First-principles data

Calculations on the (110) surface of FePt2Zn (space group P4/mmm) (3.9 Å film) with PBEsol yield a specific surface energy of 2.16 J m⁻². With r²SCAN, we obtain for a two-dimensional structure of rhombohedral Ag2Br6Mo (space group R-3) (1 ML) a total magnetic moment per atom of 0.22 μ_B/atom. Calculations on a neutral Ag vacancy in monoclinic AgLa2Ni (space group P2_1/m) (32-atom supercell, elemental reference states) with PET-OMat-S (machine-learned potential) yield a defect formation energy of 0.82 eV. With optB86b-vdW, we obtain for orthorhombic Ag6Cu2Pd (space group Immm) (remark: doubtful: it includes the strain energy of another functional's geometry) an energy of mixing ΔE_mix (reference states: PdCu8 and PdAg8, both in space group I4/mmm) of 57.12 meV per atom. Calculations on cubic Cu3MoSe4 (space group P-43m) with HSE06 yield an electronic density of states near the Fermi level (within about 0.4 eV) of 0.586 states/eV per atom. Calculations on a Nb-on-Mo substitution (site 1 of 2) in α-MoNiO4 (1 in every 4 substituted) with PBEsol yield a total magnetic moment per cell of 7 μ_B and a maximum site-projected spin moment of 1.496 μ_B. Calculations on monoclinic CdCl6IrRb (space group C2) with HSE06 yield a mean atomic volume of 30.3 Å3/atom. With r²SCAN, we obtain for the (11-20) surface of CoCuAl5 (space group R3m) (5.6 Å film) an electronic density of states near the Fermi level (within about 0.2 eV) of 0.404 states/eV per atom, a spin polarization near the Fermi level of 3.90 % and a maximum site-projected spin moment of 1.728 μ_B. Calculations on a Ga-on-In substitution in trigonal In2Mg6Pt (space group P31m) (1 in every 12 substituted) with HSEsol yield an electronic density of states near the Fermi level (within about 0.4 eV) of 0.311 states/eV per atom. With LDA, we obtain for the (010) surface of Hf2NiGe2 (space group C2/m) (3.9 Å film) (remark: doubtful: it includes the strain energy of another functional's geometry) a specific surface energy of 2.29 J m⁻². Calculations on a Cu-on-Co substitution in L21 AlCo2Fe (1 in every 16 substituted) with r²SCAN yield an electronic density of states near the Fermi level (within about 0.4 eV) of 0.276 states/eV per atom, a spin polarization near the Fermi level of 23.72 %, a total magnetic moment per cell of 42 μ_B and a maximum site-projected spin moment of 3.008 μ_B. Calculations on a neutral vanadium vacancy in cubic Mn4VZr (space group F-43m) (24 atoms per supercell) with PBEsol+DMFT yield a maximum dynamically screened moment of a d shell in the paramagnetic state of 1.381 μ_B and an instantaneous d-shell moment (maximum over sites) of 2.479 μ_B.